First-principles data

Within r2SCAN+SOC, Ti15PtC10 in R3m is found to have a density of states within about 0.4 eV of the Fermi energy of 0.518 states/eV per atom.
Within TM, a thallium atom occupying an indium lattice site (site 1 of 2) in rhombohedral InSnSb in R3m, no. 160 (1 in 8) is found to have a density of states within about 0.4 eV of the Fermi energy of 0.422 states/eV per atom.
rhombohedral Nb₈Cu₃NiAl₁₂ in R3̄m, no. 166 was studied in HSE06, where its density of states within about 0.4 eV of the Fermi energy equals 0.255 states/eV per atom.
A neutral copper monovacancy in tetragonal Ca₅Cu₂Cd in I4/mcm, no. 140 (32-atom cell) was studied in r2SCAN+D3(BJ)-ATM+SOC, where its density of states within about 0.4 eV of the Fermi energy equals 0.703 states/eV per atom.
Within HSE06, Zr substituting for Sc in Sc2C in P-3m1 (1 in 18) is found to have a density of states within about 0.4 eV of the Fermi energy of 0.572 states/eV per atom.
Within r2SCAN+D3(BJ), S substituting for Se (site 2 of 4) in TaPt3Se8 in P-3m1 (1 in 24) is found to have a density of states within about 0.4 eV of the Fermi energy of 0.222 states/eV per atom.
As substituting for Cu in La2Cu2O5 in Pbam (1 in 8) was studied in r2SCAN, where its density of states within about 0.4 eV of the Fermi energy equals 0.198 states/eV per atom.
Within mBEEF, a mercury atom occupying a gold lattice site (site 3 of 4) in monoclinic Pd₃Au₈ in C2/m, no. 12 (1 in 24) is found to have a density of states within about 0.4 eV of the Fermi energy of 0.317 states/eV per atom.
monoclinic Ba₆PdAg₅ in C2/m, no. 12 was studied in HSEsol, where its density of states within about 0.4 eV of the Fermi energy equals 0.718 states/eV per atom.
Within vdW-DF-cx, a cadmium atom occupying a zinc lattice site (site 1 of 3) in orthorhombic Ca₂Au₃Zn₄Al in C222, no. 21 (1 in 12) is found to have a density of states within about 0.4 eV of the Fermi energy of 0.413 states/eV per atom.
Within WC, monoclinic SrCa₂Zn₅Ga₄ in C2, no. 5 is found to have a density of states within about 0.4 eV of the Fermi energy of 0.367 states/eV per atom.
A neutral Pd vacancy in ZrPdSn in P63/mmc (36-atom cell) was studied in HSE06, where its density of states within about 0.4 eV of the Fermi energy equals 0.513 states/eV per atom.
rhombohedral NiCu₃ in R3̄m, no. 166 was studied in vdW-DF-cx, where its density of states within about 0.4 eV of the Fermi energy equals 0.642 states/eV per atom.
A magnesium atom occupying a silver lattice site in tetragonal Ca₂Pd₃AgAs₄ in P4̄m2, no. 115 (1 in 4) was studied in r2SCAN+SOC, where its density of states within about 0.4 eV of the Fermi energy equals 0.338 states/eV per atom.
Within r2SCAN+D3(BJ)-ATM+SOC, a neutral iridium monovacancy in orthorhombic Ir₂AuZn₄ in Cmmm, no. 65 (28-atom cell) is found to have a density of states within about 0.4 eV of the Fermi energy of 0.299 states/eV per atom.
Within PBEsol, tetragonal La₄PSeS₂ in I4̄m2, no. 119 is found to have a density of states within about 0.4 eV of the Fermi energy of 0.486 states/eV per atom, a G_VRH of 44.30 GPa, a Hill-averaged Young's modulus of 113.0 GPa, a max. Γ phonon freq. (computed cell) of 265.1 1/cm, a mixing enthalpy with respect to I4/mmm La₄PSe₃ and I4/mmm La₄PS₃ of 7.915 meV per atom and an isotropic Poisson ratio (VRH) of 0.276.
Within optPBE-vdW, a neutral Hf vacancy (site 2 of 2) in Hf2CSn in R3m (28-atom cell) is found to have a density of states within about 0.4 eV of the Fermi energy of 0.344 states/eV per atom.
A neutral carbon-on-nitrogen antisite in triclinic Ti₆CN₂O₃ in P1̄, no. 2 (36-atom cell) was studied in PBEsol (remark: doubtful: it relaxed to a cell whose proportions differ from the given one's by over 8%), where its density of states within about 0.4 eV of the Fermi energy equals 0.402 states/eV per atom.
A neutral oxygen monovacancy (2-fold site) in triclinic MgAuSe₂O₆ in P1̄, no. 2 (30-atom cell) was studied in PBEsol (remark: doubtful: it relaxed to a cell whose proportions differ from the given one's by over 8%), where its density of states within about 0.4 eV of the Fermi energy equals 0.174 states/eV per atom.
Within HISS, a bismuth atom occupying a germanium lattice site (9-fold site) in orthorhombic Ca₅Ge₃H in Fmmm, no. 69 (1 in 12) is found to have a density of states within about 0.4 eV of the Fermi energy of 0.350 states/eV per atom.
Within LDA, hexagonal SrZn₃Ga₂ in P6/mmm, no. 191 is found to have a density of states within about 0.4 eV of the Fermi energy of 0.333 states/eV per atom.
Within r2SCAN+D3(BJ), a neutral V interstitial in W3VS5Se3 in P3m1 (36-atom cell) (remark: doubtful) is found to have a density of states within about 0.4 eV of the Fermi energy of 0.242 states/eV per atom, a spin polarization near E_F of 14.93 %, a M_tot per cell of 1.536 μB and a max. atomic spin moment m_s of 1.980 μB.
A neutral aluminum-on-manganese antisite in tetragonal MnCo₂Al₃ in P4/mmm, no. 123 (24-atom cell) was studied in LDA, where its density of states within about 0.4 eV of the Fermi energy equals 0.584 states/eV per atom, its spin polarization near E_F equals -13.16 %, its M_tot per cell equals 4.976 μB and its max. atomic spin moment m_s equals 1.649 μB.
A neutral Ir vacancy in CaIrNi in C2/m (36-atom cell) was studied in PBEsol, where its density of states within about 0.4 eV of the Fermi energy equals 0.739 states/eV per atom.